Computed values

| formula | symmetry | functional | remark | formation energy [eV/atom] |
|---|---|---|---|---|
| Zn4Cd2S3Te3 | P3m1, No. 156 | LAK | doubtful: it includes the strain energy of another functional's geometry | -0.72 |